Computed values

tetragonal AlInAgSe$_4$ [I$\bar{4}$]; r2SCAN+rVV10; bulk resistivity times mean free path along the axis where the product is largest 30.4 ×10⁻¹⁶ Ω m²; transport spin polarisation -25 %
rhombohedral Mo$_3$V$_3$Ge$_2$ [R32]; DFT-r2SCAN; L* value 82; a* coordinate in CIELAB color space 0.00; yellowness (b*) 1; CIELAB chroma C* 1
tetragonal Al$_3$Cu$_2$Ru [P4/mmm]; DFT-r2SCAN; position of the reflectivity dip 510 nm; dip reflectivity R$_{dip}$ 44 %
tetragonal SnPd$_5$Ti [P4/mmm]; DFT-r2SCAN; ħω_p 2.46 eV; root-mean-square Fermi velocity 4.28 ×10⁵ m/s; product of resistivity and mean free path 39.5 ×10⁻¹⁶ Ω m²; ħω_p,min 2.46 eV; largest principal plasma frequency 2.47 eV; resistivity–mean free path product along the best axis 38.6 ×10⁻¹⁶ Ω m²
tetragonal SnTiCu$_2$ [P4/mmm]; DFT-r2SCAN; ε$_2$ at 0.5 eV excluding the intraband (Drude) term 91; ε$_2$ at 0.75 eV excluding the intraband (Drude) term 55; ε$_2$ at 1 eV excluding the intraband (Drude) term 38; ε$_2$ at 1.25 eV excluding the intraband (Drude) term 23; ε$_2$ at 1.5 eV excluding the intraband (Drude) term 17; ε$_2$ at 2 eV excluding the intraband (Drude) term 13
tetragonal InAu$_2$Sr$_2$ [P4/mbm]; DFT-r2SCAN; density of states at the Fermi level 0.60 per eV per atom
monoclinic TaTiSe$_4$ [P2/m]; r2SCAN+rVV10; average partial charge on titanium by Bader partitioning 1.66 e; average partial charge on tantalum by Bader partitioning 1.80 e; average partial charge on selenium by Bader partitioning -0.87 e
monoclinic C$_4$H$_{14}$Cl$_2$NO$_8$Sm [P2$_1$]; r2SCAN+rVV10; elastic modulus c$_{44}$ 10.2 GPa; elastic modulus c$_{55}$ 14.2 GPa; elastic modulus c$_{66}$ 6.4 GPa; elastic modulus c$_{15}$ 2.2 GPa; elastic modulus c$_{25}$ 0.0 GPa; elastic modulus c$_{35}$ -0.7 GPa
monoclinic Cu$_2$CoSc$_8$ [C2/m]; DFT-r2SCAN; elastic modulus c$_{11}$ 111 GPa; elastic modulus c$_{12}$ 44.5 GPa; elastic modulus c$_{13}$ 51.7 GPa; elastic modulus c$_{22}$ 129 GPa; elastic modulus c$_{23}$ 46.5 GPa; elastic modulus c$_{33}$ 119 GPa
rhombohedral USc$_3$Na$_3$Te$_8$ [R$\bar{3}$m]; r2SCAN+rVV10; cell volume per atom 31 Å^3/atom
orthorhombic ZnY$_2$Te$_4$ [Pnma]; r2SCAN+rVV10; mean atoms-in-molecules (AIM) basin volume for Y 16.4 Å³; mean atoms-in-molecules (AIM) basin volume for Zn 16.8 Å³; mean atoms-in-molecules (AIM) basin volume for Te 46.0 Å³
cubic MnAgO$_3$ [Im$\bar{3}$]; r2SCAN+U; modulus of elasticity in shear 80.3 GPa; elastic modulus (E) 211 GPa; Poisson coefficient 0.32; crystallographic density D$_x$ 6.76 g/cc; B 192 GPa; universal anisotropy factor A$_U$ 0.05
triclinic C$_{16}$H$_{14}$N$_4$O$_2$S [P$\bar{1}$]; r2SCAN+rVV10; electron band mass 7.50 m0
BaSrAg2Bi2 [P-3m1]; r2SCAN+rVV10; ratio of absorption cross-section to particle volume for a small sphere suspended in water at wavelengths of 400 to 700 nm 13 μm²/μm³; ratio of absorption cross-section to particle volume for a small sphere suspended in water at wavelengths of 700 to 1350 nm 1.9 μm²/μm³
Ca3Zn2 [Immm]; DFT-r2SCAN; L* value 88; a* coordinate in CIELAB color space -1; yellowness (b*) 7; CIELAB chroma C* 7
MnTeBr [Pmmn]; r2SCAN+rVV10; total DOS at the Fermi energy calculated with SOC 0.43 per eV per atom